* GdKSe2 [R-3m]: DFT (PBEsol) compression modulus 38 GPa
* tetragonal CuNi5Mn2 [I4/mmm]: MACE-MPA-0 (machine-learned potential) compression modulus 181 GPa
* tetragonal LaYBi2 [P4/mmm]: DFT (PBEsol) compression modulus 55 GPa
* monoclinic Li2In2SiS6 [Cc]: r2SCAN meta-GGA compression modulus 30 GPa
* trigonal RuAg2Cu3 [P3m1]: MACE-MPA-0 (machine-learned potential) compression modulus 126 GPa
* PdPt5B2 [Immm]: DFT (PBEsol) compression modulus 254 GPa
* orthorhombic Pd3Au3In2 [Pmmm]: MACE-MPA-0 (machine-learned potential) compression modulus 126 GPa
* cubic Sr2AgSb [Fm-3m]: DFT (PBEsol) compression modulus 38 GPa